DFT results

Q: What does HSE06@PBE give for a sheet of Sb2S3 (Pnma) (1 layer) (remark: doubtful: the step to a band edge, which was taken from another method's bands, may not hold here)?
A: The IP is 5.75 eV.

Q: What does DFT (PBE) give for the (10-10) surface of wurtzite GaAs (P63mc) (13.7 Å film)?
A: The electron affinity (EA) is 3.99 eV.
As measured, GaAs (F-43m) has an electron affinity of 4.07 eV (p-type).

Task: estimate the PBE+D3(BJ) result for a P-on-S substitution (site 3 of 4) in WMo₃S₄Te₄ (Pm, no. 6) (12.5% P doping) (remark: doubtful: the average over energy may be far from the value at the Fermi level itself, and can even change the other way).
Answer: DOS within ~0.4 eV of EF 0.342 states/eV per atom

Task: estimate the DFT (LDA) result for the (010) facet of palladium sulfide (PdS₂) (Pbca, no. 61) (thickness t = 5.6 Å).
Answer: specific surface energy 0.61 J m⁻²

Task: estimate the SevenNet-l3i5 (machine-learned potential) result for a S-on-N substitution in Zr₂CN (Pmmm, no. 47) (+3% biaxial strain in the (100) plane (cubic {110}), 1 in 8 substituted).
Answer: energy of substitution 0.86 eV

Q: What does HSE06@PBE give for the (010) facet of GeSi₃ (Imm2, no. 44) (6.4 Å slab, dangling bonds saturated with H)?
A: The theoretical band gap is 1.72 eV.

Q: What does DFT (PBE) give for a Cl-on-O substitution (site 3 of 10) in tantalum vanadium oxide (Ta₃VO₁₀) (Pm, no. 6) (5% Cl doping) (remark: doubtful)?
A: The largest local spin magnetic moment μ_spin is 0.760 μ_B.

Q: What does DFT (r2SCAN) give for the (110) facet of vacancy-ordered double perovskite Cs₂PtBr₆ (thickness t = 15.0 Å)?
A: The specific surface energy is 0.13 J m⁻².

Task: estimate the r2SCAN+D3(BJ) result for the (11-20) facet of TiP-type HfP (thickness t = 9.1 Å).
Answer: theoretical band gap 0.00 eV

Task: estimate the DFT (PBE) result for the (100) facet of magnesium zinc oxide (Mg₅ZnO₆) (C2/m, no. 12) (thickness t = 13.6 Å).
Answer: specific surface energy 2.06 J m⁻²

Q: What does RPBE+D3 give for a 2D sheet of copper tin oxide (CuSnO₂) (P4mm, no. 99) (3L) (remark: doubtful)?
A: The DOS within ~0.2 eV of EF is 0.317 states/eV per atom.

Q: What does DFT (PBEsol) give for rock salt HfN (Fm-3m, no. 225)?
A: The DOS within ~0.4 eV of EF is 0.294 states/eV per atom, the arithmetic mean of the Voigt and Reuss shear moduli is 173.6 GPa, the Young's modulus (Voigt–Reuss–Hill average) is 435.1 GPa, the single-crystal elastic constant C11 is 667.0 GPa, the single-crystal elastic constant C12 is 107.1 GPa and the single-crystal elastic constant C44 is 124.8 GPa.
In the lab, HfN (Fm-3m) shows a shear modulus of 141 GPa (isotropic average), a Young's modulus of 420 GPa (ceramic, 298 K, 5% porosity), a C11 of 679 GPa (rock salt), a C12 of 119 GPa (rock salt) and a C44 of 150 GPa (rock salt).

Q: What does r2SCAN+rVV10 give for a sheet of HfTaTe4 (P2/m) (2 layers)?
A: The cleavage energy Ecl is 0.37 J m⁻².

Q: What does DFT (PBEsol) give for Ba₄Zr₂HfTiO₁₂ (I4mm, no. 107) (remark: doubtful)?
A: The harmonic average of the effective mass of holes over crystal directions is 1.242 mₑ.

Q: What does DFT (PBE) give for a neutral missing Cu atom in intermetallic Au₂CuIn (P4/mmm, no. 123) (in-plane strain: +1% biaxial, plane: (001), cell size: 32 atoms, μi = μi(pure element))?
A: The formation energy E_f is 0.04 eV.

Task: estimate the PBE+D3 result for magnesium zinc sulfide (Mg₃ZnS₄) (Pm-3m, no. 221).
Answer: arithmetic mean of the Voigt and Reuss shear moduli 56.99 GPa, Young's modulus (Voigt–Reuss–Hill average) 138.0 GPa, single-crystal elastic constant C11 153.7 GPa, single-crystal elastic constant C12 42.40 GPa and single-crystal elastic constant C44 57.88 GPa

Q: What does DFT (PBEsol) give for the (100) facet of titanium chromium nitride (Ti₃Cr₂N₅) (C2/m, no. 12) (thickness t = 16.7 Å)?
A: The DOS within ~0.2 eV of EF is 0.329 states/eV per atom, the spin polarization ratio near the Fermi energy is -19.92 % and the largest local spin magnetic moment μ_spin is 1.928 μ_B.

Q: What does DFT (PBEsol) give for the (11-20) surface of InAl3N4 (P3m1) (8.0 Å film)?
A: The IP is 5.39 eV.

Task: estimate the DFT (PBEsol) result for the (010) facet of intermetallic InSn (C2/m, no. 12) (thickness t = 10.2 Å).
Answer: average nearest-neighbor distance 3.165 Å, z_max − z_min of the slab's atomic positions 7.960 Å and shortest interatomic contact 3.142 Å

Task: estimate the DFT (PBEsol) result for a (11-20) film of CoPd (about 8 Å thick, with Fe for the outermost Pd).
Answer: electron work function 4.15 eV

Task: estimate the SevenNet-0 (machine-learned potential) result for mercury manganese rhenium oxide (Hg₂MnReO₆) (Fm-3m, no. 225) (remark: not the ground state).
Answer: cell volume per atom 13.4 Å³ per atom

Q: What does hybrid DFT (HSE06) give for In₃GaScAlN₆ (Cm, no. 8) (remark: doubtful: it includes the strain energy of another functional's geometry)?
A: The enthalpy of mixing ΔH_mix from the Cm end members In₃GaAl₂N₆ and In₃GaSc₂N₆ is 16.69 meV per atom.

Task: estimate the r2SCAN0 result for In₂GaAsP₂ (Cc, no. 9) (remark: doubtful: it includes the strain energy of another functional's geometry).
Answer: enthalpy of mixing ΔH_mix from the Cc end members Ga₃AsP₂ and In₃AsP₂ 13.01 meV per atom

Q: What does DFT (PBEsol) give for ilmenite-type LiAsO₃ (R-3, no. 148)?
A: The formation energy is -1.69 eV per atom.